Simulation summary

Crystal, Space group, Case, Method, Remark, Result
amorphous In-Ga-Zn-O (In:Ga:Zn = 4:1:1), -, "O atom (bonded to 2 In, 1 Ga and 1 Zn; 3.44 Å from the defect) at an O vacancy with one H 3.2 Å away (charge -1; as H on metal; the missing O was bonded to 2 In, 1 Ga and 1 Zn; the metals nearest to the vacant site are Ga at 1.5 Å, In at 1.9 Å, In at 2.1 Å, Ga at 3.7 Å and In at 3.8 Å)", HSE06 on r2SCAN geometries, "such values missed their lab check; a learned potential made the glass; it may ionize in a larger cell; metals trap two of the electrons, and in HSE06 such forms are almost never as stable as charge +1; includes a lasting rearrangement of the glass", oxygen-17 quadrupolar coupling C_Q -1.89 MHz
B1 magnesium monoxide, -, "defect pair of a nitrogen-on-oxygen substitution and a titanium-on-magnesium substitution, charge -1, spin 1, about C2 symmetry, nucleus: Ti with 1 N at 2.08 Å and 5 O at 2.19 to 2.20 Å, part of the defect and with the most spin", r2SCAN on HSE06 geometries, "transition-metal guests' couplings missed their lab check; the orbital term is left out, and may be large; in a test radical the isotropic part was over 25% off the all-electron value", dipolar hyperfine constant T for ⁴⁷Ti (A∥ = a_iso + 2T) -5.65 MHz
GaP (F-43m) with Be on 3.12% of the Ga sites (7.7×10²⁰ cm⁻³), -, "periodic array of neutral dopants, at the undoped r2SCAN lattice, no spin-orbit coupling", LAK on r2SCAN geometries, not checked against measurements, cell volume times rms matrix element of the dopant potential between valence states separated by 0.58 Å⁻¹ and lying 0.27 eV from the band edge 22 eV Å³
interstitial H near the interfaces of the Hf0.5Zr0.5O2/SiO2 stack on Si(001), -, "0.7 Å into the amorphous SiO2 from interface 2, the first interface of SiO2 with Hf0.5Zr0.5O2, bonded to 1 O at charge +1, bonded to 1 Si at charge -1", r²SCAN, one site in one model; includes a wider rearrangement of the stack; its depth differs with its charge; the same calculation in HSE06 missed its lab check, +1/-1 CTL with respect to the VBM of Si 0.07 eV
Cl adatom on Rh(111), -, -, transition-state theory on RPBE with PBEsol's prefactor, the same calculation in r2SCAN+rVV10 missed its lab check on barriers, single-path hopping rate in the most favourable direction at 25 °C 3.5e+10 s⁻¹; single-path hopping rate in the most favourable direction at 100 °C 8.8e+10 s⁻¹
"GaN(10-10), with one F on each top Ga and one H on each top N", -, "C atom (in C3H9Si; bonded to 3 H and Si; one of 3 alike) of reacted SiMe3Cl (split into C3H9FSi (with F from the slab, with no bond to the surface) and Cl (on Ga)), coverage 1.01 per nm²", HSE06 ΔSCF on r2SCAN+rVV10 geometries, not checked against measurements; other products may be lower, C 1s CLS (ref.: C bonded to 3 H and 1 Si in gas-phase TMSCl) -0.21 eV
bare AlN(10-10), -, "Cl atom (bonded to Si, and to Al of the surface) of intact adsorbed SiHCl3, coverage 1.08 per nm²", PBEsol ΔSCF on r2SCAN+rVV10 geometries, "its lab check passed, but had no case like this; partly dissociated, with a bond stretched by over 18%; at best metastable, as a reacted form is lower", "Cl 2p3/2 binding energy (referenced to the vacuum level of the adsorbate-free surface, calibrated to one measured line) 204.27 eV"
amorphous In-Ga-Zn-O (In:Ga:Zn = 3:2:1), -, "O atom (bonded to 1 In and 2 Ga; 3.45 Å from the defect) at interstitial H (charge +1; as a hydroxyl; nearest metals Ga at 2.5 Å, In at 2.6 Å, In at 2.8 Å, In at 3.1 Å and In at 3.3 Å)", HSE06 on r2SCAN geometries, such values missed their lab check; a learned potential made the glass, oxygen-17 quadrupolar coupling C_Q -4.64 MHz
(101)-oriented alpha-cristobalite SiO2 with 4.9 Q3 Si-OH surface sites per nm², -, "band of the Si-O stretch of OH bonded to Si (mixed with the bend of OH bonded to Si; motion of the slab's own bonds; the higher in wavenumber of 2 such; one mode per cell) at the reacting site before the step O-HfCl2(OH)* + H2O → O-HfCl(OH)2* + HCl (earlier: HfCl4 binds at O-H and loses Cl as HCl, then H2O replaces the grafted group's Cl with OH, releasing HCl), 1.6 nm² cell", rev-vdW-DF2, such values missed their lab check in r2SCAN+rVV10, ν̃_harm 977 1/cm
surface step Co(CH2CHCH2)(CO)3(ads) → Co(CO)3(ads) + CH2CHCH2(ads) on Co/Si-terminated CoSi(100) with a preadsorbed H coverage of 15.4 nm⁻², -, 1.56 nm² cell, optB88-vdW//rev-vdW-DF2, the same calculation in rev-vdW-DF2 missed its lab check on clean surfaces' barriers; DFT didn't follow the whole path, "ETS − E(gas-phase reactant) -0.05 eV; transition-state energy relative to that on the clean surface, both referenced to the gas phase 0.78 eV"
wurtzite Zn0.67Mg0.33O with silicon substituted on 2.08% of cation sites and a compensating cation-vacancy concentration of 2.08% of cation sites, -, "stress-free, one quasi-random Zn30Mg16SiO48 cell, uniform polarization reversal through the layered hexagonal structure", LDA, the same calculation in r2SCAN+rVV10 missed its lab check; real films switch at far lower fields, "intrinsic switching field from the maximum slope of the energy path, forward 11.7 MV/cm; ideal coercive field from the steepest point of the switching energy profile, backward 10.4 MV/cm"
"Si0.5Ge0.5(100)-(2×1) with one H per dimer atom, after adsorption of 2.4 HCl per nm²", -, 1.23 nm² cell, RPBE//r2SCAN+rVV10, "a rebuilt layer, which a real surface needn't reach; one random arrangement of the alloy; r2SCAN+rVV10 missed its lab check on level shifts", ΔE_vac vs. the unmodified surface (referenced to the potential deep in the slab) 0.32 eV
clean Mo(110), -, "gain peak (mostly the C-H stretch of CH3 bonded to Al and Mo) in the infrared difference spectrum (after less before, reacting groups only, field normal to the surface, 20 cm-1 line width) of the step AlHMe2 → AlMe2* + H*, 1.1 nm² cell", r2SCAN+rVV10, such values missed their lab check in r2SCAN+rVV10; the product may have lower forms, ν̃_harm 2716 1/cm
the reaction Al(CH3CH(CH2)CH3)(EtCp)* → Al(EtCp)* + CH3CH(CH2)CH3* on Al-terminated NiAl(100), -, -, RPBE//rev-vdW-DF2, "this method puts whole depositions too far uphill; an adsorbate's ring lies on the surface, and has nearly left its metal", ΔEr (each adsorbed species calculated separately) -0.19 eV
acid-mediated (H3O⁺) hydrolytic scission of the Si–O bond in aqueous SiF3-OTi(OH)3 (a molecular model of titanium silicate), -, "3 further explicit waters, etchant at 1 mol/L, associative path", ωB97M-V/SMD//B3LYP-D4, "this method missed its lab check; the change with temperature is unreliable; the metal has fewer neighbors than in many solids, so may react far more easily than its film; the metal may hold too few waters; forms with a further bridge, which can be much lower, were left out", Gibbs free energy of activation ΔG‡ at 80 °C for the greatest climb from the reactants or any previously reached minimum 41.7 kJ/mol; log10(k_Eyring/s⁻¹) per bond at 80 °C with 1 mol/L etchant 6.7; Gibbs free energy of activation ΔG‡ at 160 °C for the greatest climb from the reactants or any previously reached minimum 57.9 kJ/mol; log10(k_Eyring/s⁻¹) per bond at 160 °C with 1 mol/L etchant 6.0
a-In-Zn-O (cation ratio In:Zn = 2:1), -, "Zn atom (neighbours O at 2.03, 2.07, 2.19 and 2.21 Å; H at 1.65 Å; nearest metal Zn at 3.07 Å; 1.65 Å from the defect) at two interstitial H from a split H2 (charge 0; as one H on metal and a hydroxyl; the metals nearest to either H are Zn at 1.6 Å, Zn at 2.4 Å, In at 2.5 Å, Zn at 2.6 Å and In at 2.7 Å)", HSE06 ΔSCF on r2SCAN geometries, not checked against measurements; a learned potential made the glass, Zn 2p core-level binding energy shift relative to the Zn average in the defect-free film 0.02 eV
"RhAl(001)/PbZr0.5Ti0.5O3(001)/RhAl(001) capacitor (P4mm film, Rh-terminated electrodes) under short-circuit boundary conditions", -, "17 cation planes thick, ending in (Zr,Ti)O2, ordered alloy, CsCl-type RhAl strained to fit the film, abrupt single-domain model", RPBE on r2SCAN+rVV10 geometries, "the same calculation in r2SCAN+rVV10 missed its lab check; the electrode is strained by up to 5.2%; carriers spilled into the film in r2SCAN+rVV10, so barriers and fields reflect a pinned band edge, not the interface; includes any change in the interface's bonding", Φn(P away from electrode) − Φn(P toward electrode) 1.36 eV
a bilayer of MoSSe (S-Mo-Se from the bottom) on MoSSe (Se-Mo-S from the bottom) sliding from AbA BcB to AbA CaC stacking, -, "at +2% biaxial strain, sites lettered from the bottom, anions in capitals", r2SCAN+rVV10, this method missed its lab check, shear domain-wall width w from the Frenkel-Kontorova (FK) model 3.68 nm
A-type lanthanum sesquioxide, -, "defect pair of a fluorine-on-oxygen substitution and a hafnium-on-lanthanum substitution, in its lowest form at each charge", r²SCAN, "the supercell may bias an open shell's anisotropy; unreliable, as a carrier is only weakly bound; not checked against measurements", "lowest principal elastic dipole moment at charge +1 and EF = Ev (positive sign: defect expands the lattice) -6.6 eV; intermediate principal value of the elastic dipole tensor (positive = expansive) for charge state +1, Fermi level at the VBM -1.6 eV; highest elastic dipole principal value for the defect with charge +1, Fermi level at the top of the valence band (expansion positive) -0.2 eV"
"MFM capacitor at 0 V (ferroelectric: tetragonal P4mm KNbO3 (001), both electrodes: Ag (001))", -, "17 cation planes thick, ending in NbO2, fcc Ag strained to fit the film, started as one domain, polarity named as it started", PBEsol with a finer k-mesh on r2SCAN+rVV10 geometries, "the same calculation in HSE06 missed its lab check; the film split into two opposed domains, so its polarization and field are only means; sensitive to the k-mesh; carriers spilled into the film in r2SCAN+rVV10, so barriers and fields reflect a pinned band edge, not the interface; rough, as the potential in the film isn't linear", electron Schottky barrier height with polarization pointing away from the interface -0.41 eV; n-type Schottky barrier with polarisation pointing towards the interface -0.43 eV; depth of the valence-band maximum below the electrode Fermi level (P away from the interface) 1.93 eV; EF − EV at the interface that the polarisation points towards 1.94 eV
amorphous Ga-Zn oxide (Ga:Zn = 5:1), -, "O atom (neighbours Ga at 1.88 Å (which has 4 O), Ga at 1.88 Å (5 O), Ga at 2.05 Å (6 O)), defect-free, quenched sample 2, rearranged to a lower form, 1 eV broadening, energy scale calibrated to ZnO's measured peak", r2SCAN with a full core hole, not checked against measurements; a learned potential made the glass, oxygen K-edge photoabsorption cross section at peak 1 of 2 1.10 Mb; peak absorption cross section at the oxygen K edge (2nd peak out of 2) 0.92 Mb
"single Br atom on free-standing graphene, V6 pore, 6 rim C–H terminations (one H per rim atom)", -, where it lands, r2SCAN+rVV10, -, distance along the surface normal from the sheet mid-plane 2.03 Å; Bader charge on Br -0.64 e; site-projected magnetic moment of Br inside its PAW sphere 0.00 μ_B; shortest guest–sheet Br–H distance 2.69 Å; largest atomic shift in the 2D host lattice 0.04 Å; M_tot (spin) 0.00 μ_B
net reaction WCl6(gas) + 6 HI(gas) → W(solid) + 3 I2(gas) + 6 HCl(gas), -, -, CCSD(T) with measured sublimation enthalpies, -, "change in enthalpy on reaction, ΔH, at 298 K 0.45 eV"
Ni3Si (trinickel silicide), "Pm-3m, cubic", lanthanum-on-nickel substitution, PBEsol on r2SCAN geometries, not checked against measurements, "La impurity formation energy, referenced to bulk La and bulk Ni 4.10 eV"